Compound  Space group  System  Theory  Remark  Formation energy [eV]
Sc2Ga2GeO8  C2/m  neutral O vacancy (next to 3 Ga and 1 Sc), 26-atom cell, from the pure elements  DFT-PBEsol  -  4.87
intermetallic MnPd5Bi  P4/mmm  neutral V_{Pd} (12-fold site), 28-atom supercell, elemental reference states  DFT-r2SCAN  -  1.62
Al6P2As3Sb  Pmm2  neutral As-on-Al antisite (site 4 of 6), 24-atom cell, from the pure elements  DFT-HSE06  doubtful: it includes the strain energy of another functional's geometry  2.91
AuSrSbSe3  P21/m  neutral V_{Au}, 24-atom supercell, elemental reference states  DFT-PBEsol  -  0.48
Ca5VO6 (calcium vanadium oxide)  C2/m  neutral v_{Ca} (site 2 of 3), 36-atom supercell, elemental reference states  r2SCAN+D3(BJ)  not the ground state; doubtful: it includes the strain energy of another functional's geometry  3.18
ZrHf3C2S2  P3m1  neutral S_{C} (next to 3 Hf and 3 Zr), 32-atom supercell, elemental reference states  MACE-MPA-0 (machine-learned potential)  -  0.34
In5As2Sb3  Cm  neutral In_{Sb} (site 1 of 2), 30-atom supercell, elemental reference states  DFT (LDA)  doubtful: it includes the strain energy of another functional's geometry  1.41
KSb2Se4  P-1  neutral Se_{Sb} (3-fold site), 28-atom supercell, elemental reference states  SevenNet-l3i5 (machine-learned potential)  doubtful: it relaxed to a cell whose proportions differ from the given one's by over 8%  0.96
Mg2YBiO6  R3  neutral O vacancy (site 2 of 2), 40-atom cell, from the pure elements  r2SCAN+D3(BJ)-ATM  -  3.47
Ag2Cr3TaS8 (silver chromium tantalum sulfide)  P2/m  neutral V_{S} (next to 2 Ag and 3 Cr), 28-atom supercell, elemental reference states  SOGGA  not the ground state; doubtful: it includes the strain energy of another functional's geometry  2.14
intermetallic Ca3YPt4  I4/mmm  neutral V_{Ca} (8-fold site), 32-atom supercell, elemental reference states  BEEF-vdW  doubtful: it includes the strain energy of another functional's geometry  2.82
intermetallic Mg3Y3Au2Cu  P31m  neutral Cu_{Mg}, 27-atom supercell, elemental reference states  DFT-PBEsol  -  0.39
Al3Ga3P4Sb2  Cm  neutral V_{Al} (site 3 of 3), 36-atom supercell, elemental reference states  DFT-PBEsol  -  2.62
Zr2TaSe6  -  neutral Zr vacancy in a sheet, 36-atom cell, from the pure elements  DFT-r2SCAN  -  4.19
Y2Au2Si3 (yttrium gold silicide)  P21/m  neutral Au_{Si} (3-fold site), 28-atom supercell, elemental reference states  PET-OMAD-S (machine-learned potential)  -  -0.28
intermetallic TiNb  I4/mmm  neutral V_{Nb} (site 2 of 2), 32-atom cell, Ti-rich growth conditions  PET-MAD-S 1.6 (machine-learned potential)  -  2.03
Mg2CdZn5O8 (magnesium cadmium zinc oxide)  R3m  neutral Mg_{Zn} (site 2 of 5), 48-atom supercell, elemental reference states  DFT-r2SCAN  -  -2.42
Cr3MnGa2  P4mm  neutral Cr-on-Mn antisite, 24-atom cell, from the pure elements  rMS-RPBEl  doubtful: it includes the strain energy of another functional's geometry  0.05
intermetallic MgTiCu4  P4/mmm  neutral V_{Ti}, 24-atom supercell, elemental reference states  MS1  doubtful: it includes the strain energy of another functional's geometry  2.40
B3N2P  C222  neutral V_{N} (site 3 of 3), 24-atom supercell, elemental reference states  DFT (LDA)  doubtful: it includes the strain energy of another functional's geometry  4.96
V2LaSi2C  P4/mmm  neutral v_{V}, 24-atom supercell, elemental reference states  MS1  doubtful: it includes the strain energy of another functional's geometry  3.45
Ti2S3 (titanium sulfide)  P-31c  neutral V_{S}, 40-atom cell, Ti-rich growth conditions  DFT-PBEsol  -  0.95
SnSc4C2Se  P-6m2  neutral Se_{Sn}, 32-atom supercell, elemental reference states  AM05  doubtful: it includes the strain energy of another functional's geometry  -0.63
Pb7SnSe8 (lead tin selenide)  P-1  neutral V_{Pb} (site 3 of 4), 32-atom supercell, elemental reference states  DFT-HSE06  doubtful: it includes the strain energy of another functional's geometry  1.54
LiSrBi  Pnma  neutral Bi-on-Sr antisite, 24-atom cell, from the pure elements  MACE-MPA-0+D3(BJ) (machine-learned potential)  -  2.24
WMo3Se8 (tungsten molybdenum selenide)  Imm2  neutral W_{Mo} (site 2 of 2), 24-atom supercell, elemental reference states  r2SCAN+rVV10  -  0.41
intermetallic MnAu9Ag2  P4/mmm  neutral Mn_{Au} (site 3 of 4), 24-atom supercell, elemental reference states  PET-OMat-S (machine-learned potential)  not the ground state  0.02
TiIrSi (titanium iridium silicide)  P31m  neutral Ti_{Ir}, 27-atom supercell, elemental reference states  DFT-HSE06  doubtful: it includes the strain energy of another functional's geometry  1.24
intermetallic BaAu3Ga2  P6/mmm  neutral Ga_{Ba}, 36-atom supercell, elemental reference states  DFT-PBEsol  -  2.42
intermetallic Mg2In9Ga  P4/mmm  neutral Mg_{i}, 24-atom supercell, elemental reference states  DFT-HSE06  doubtful: it includes the strain energy of another functional's geometry  0.12
Pt2PdF9 (platinum palladium fluoride)  P321  neutral Pt_{i}, 36-atom supercell, elemental reference states  optB88-vdW  doubtful: it includes the strain energy of another functional's geometry  1.48
Mo4C3Si  Pmm2  neutral N interstitial, 32-atom cell, from the pure elements  DFT-r2SCAN  -  1.73